At the ωB97M-V//ωB97X-D3(BJ) level, electron-impact cracking of GeH(NH2)2 gas to Ge(NH2)2⁺ + H + 2e⁻ (remark: not checked against measurements) shows a thermochemical threshold energy at 0 K of 9.80 eV.

At the r²SCAN+rVV10 on r²SCAN geometries level, an extra Sb atom in porous OSG (SiCOH) with CH3:Si = 2:3 (net charge 0, mean of the cells) (remark: not checked against measurements; the glass is a bond-switching model; charge or spin leaves the guest in some cells; a saddle is unconfirmed) shows a barrier to migrate 10 Å from its lowest site of 2.28 eV.